Within r2SCAN+rVV10, C6H3Cl2OTl (C2) is found to have an average QTAIM atomic volume of Tl of 32.4 Å^3, an average QTAIM atomic volume of H of 6.6 Å^3, an average QTAIM atomic volume of C of 10.3 Å^3, an average QTAIM atomic volume of O of 14.2 Å^3 and an average QTAIM atomic volume of Cl of 29.2 Å^3.
rhombohedral GaPBr (R-3m, no. 166) was studied in r2SCAN+rVV10, where its average QTAIM atomic volume of Ga equals 14.2 Å^3, its average QTAIM atomic volume of P equals 23.7 Å^3 and its average QTAIM atomic volume of Br equals 36.5 Å^3.
tetragonal Sc2IrCu (P4/mmm, no. 123) was studied in DFT-r2SCAN, where its average QTAIM atomic volume of Sc equals 10.4 Å^3, its average QTAIM atomic volume of Ir equals 25.3 Å^3 and its average QTAIM atomic volume of Cu equals 21.0 Å^3.
Within DFT-r2SCAN, tetragonal BaPd4Ga8 (I4/mmm, no. 139) is found to have an average QTAIM atomic volume of Ba of 23.1 Å^3, an average QTAIM atomic volume of Pd of 18.4 Å^3 and an average QTAIM atomic volume of Ga of 16.0 Å^3.
hexagonal LaAg2Al (P63/mmc, no. 194) was studied in DFT-r2SCAN, where its average QTAIM atomic volume of La equals 23.9 Å^3, its average QTAIM atomic volume of Ag equals 25.3 Å^3 and its average QTAIM atomic volume of Al equals 17.5 Å^3.
monoclinic C7H5BiMoO2 (C2/c, no. 15) was studied in r2SCAN+rVV10, where its average QTAIM atomic volume of Mo equals 14.4 Å^3, its average QTAIM atomic volume of H equals 6.3 Å^3, its average QTAIM atomic volume of C equals 10.3 Å^3, its average QTAIM atomic volume of Bi equals 40.9 Å^3 and its average QTAIM atomic volume of O equals 19.2 Å^3.
rhombohedral TlSmSe2 (R-3m, no. 166) was studied in r2SCAN+rVV10, where its average QTAIM atomic volume of Tl equals 30.9 Å^3, its average QTAIM atomic volume of Sm equals 18.7 Å^3 and its average QTAIM atomic volume of Se equals 34.4 Å^3.
Within r2SCAN+rVV10, BaCeCl6 (C2/m) is found to have an average QTAIM atomic volume of Ba of 27.9 Å^3, an average QTAIM atomic volume of Ce of 17.6 Å^3 and an average QTAIM atomic volume of Cl of 31.9 Å^3.
orthorhombic TiVSe2I2 (Imm2, no. 44) was studied in r2SCAN+rVV10, where its average QTAIM atomic volume of Ti equals 10.6 Å^3, its average QTAIM atomic volume of V equals 11.4 Å^3, its average QTAIM atomic volume of Se equals 31.2 Å^3 and its average QTAIM atomic volume of I equals 37.0 Å^3.
Within r2SCAN+U, monoclinic Na2PbUCl8 (P2/m, no. 10) is found to have an average QTAIM atomic volume of Na of 9.7 Å^3, an average QTAIM atomic volume of Pb of 25.2 Å^3, an average QTAIM atomic volume of U of 19.0 Å^3 and an average QTAIM atomic volume of Cl of 35.9 Å^3.
Within r2SCAN+rVV10, orthorhombic Ca2PuTe3 (Immm, no. 71) is found to have an average QTAIM atomic volume of Ca of 14.8 Å^3, an average QTAIM atomic volume of Pu of 24.5 Å^3 and an average QTAIM atomic volume of Te of 46.1 Å^3.
monoclinic Na4PdGeO6 (C2, no. 5) was studied in DFT-r2SCAN, where its average QTAIM atomic volume of Na equals 7.5 Å^3, its average QTAIM atomic volume of Pd equals 11.6 Å^3, its average QTAIM atomic volume of Ge equals 6.5 Å^3 and its average QTAIM atomic volume of O equals 13.4 Å^3.
Within DFT-r2SCAN, Mg6Au2Al (Immm) is found to have an average QTAIM atomic volume of Mg of 8.5 Å^3, an average QTAIM atomic volume of Au of 45.5 Å^3 and an average QTAIM atomic volume of Al of 43.9 Å^3.
orthorhombic TiCoRhCu (Pmmm, no. 47) was studied in DFT-r2SCAN, where its average QTAIM atomic volume of Ti equals 9.1 Å^3, its average QTAIM atomic volume of Co equals 12.6 Å^3, its average QTAIM atomic volume of Rh equals 16.9 Å^3 and its average QTAIM atomic volume of Cu equals 12.2 Å^3.
orthorhombic CrFeAl12 (Amm2, no. 38) was studied in DFT-r2SCAN, where its average QTAIM atomic volume of Cr equals 24.4 Å^3, its average QTAIM atomic volume of Fe equals 30.9 Å^3 and its average QTAIM atomic volume of Al equals 13.0 Å^3.
monoclinic C5H10N2O2 (P21/c, no. 14) was studied in r2SCAN+rVV10, where its average QTAIM atomic volume of C equals 7.2 Å^3, its average QTAIM atomic volume of H equals 5.2 Å^3, its average QTAIM atomic volume of O equals 16.3 Å^3 and its average QTAIM atomic volume of N equals 18.1 Å^3.
monoclinic Sc3ZrSn (P21/m, no. 11) was studied in DFT-r2SCAN, where its average QTAIM atomic volume of Sc equals 15.3 Å^3, its average QTAIM atomic volume of Zr equals 30.7 Å^3 and its average QTAIM atomic volume of Sn equals 38.0 Å^3.
Within r2SCAN+rVV10, cubic MgSc5Se8 (F-43m, no. 216) is found to have an average QTAIM atomic volume of Mg of 6.9 Å^3, an average QTAIM atomic volume of Sc of 11.4 Å^3 and an average QTAIM atomic volume of Se of 35.5 Å^3.
Within r2SCAN+rVV10, trigonal Sb3SeI7 (P3m1, no. 156) is found to have an average QTAIM atomic volume of Sb of 23.2 Å^3, an average QTAIM atomic volume of Se of 35.4 Å^3 and an average QTAIM atomic volume of I of 45.6 Å^3.
orthorhombic Ti2Rh5Ir (Amm2, no. 38) was studied in DFT-r2SCAN, where its average QTAIM atomic volume of Ti equals 8.8 Å^3, its average QTAIM atomic volume of Rh equals 15.5 Å^3 and its average QTAIM atomic volume of Ir equals 17.5 Å^3.
Within r2SCAN+rVV10, monoclinic Cs2ThTe3 (C2/m, no. 12) is found to have an average QTAIM atomic volume of Cs of 41.0 Å^3, an average QTAIM atomic volume of Th of 25.0 Å^3 and an average QTAIM atomic volume of Te of 53.5 Å^3.
Within DFT-r2SCAN, orthorhombic Hf3Ni2Rh (Cmmm, no. 65) is found to have an average QTAIM atomic volume of Hf of 14.0 Å^3, an average QTAIM atomic volume of Ni of 17.6 Å^3 and an average QTAIM atomic volume of Rh of 20.8 Å^3.
Within DFT-r2SCAN, tetragonal Sc2AuGe2 (P4/mbm, no. 127) is found to have an average QTAIM atomic volume of Sc of 11.6 Å^3, an average QTAIM atomic volume of Au of 26.1 Å^3 and an average QTAIM atomic volume of Ge of 21.5 Å^3.
Within r2SCAN+rVV10, triclinic C12H16N6O10 (P-1, no. 2) is found to have an average QTAIM atomic volume of C of 7.7 Å^3, an average QTAIM atomic volume of H of 2.7 Å^3, an average QTAIM atomic volume of O of 16.0 Å^3 and an average QTAIM atomic volume of N of 11.8 Å^3.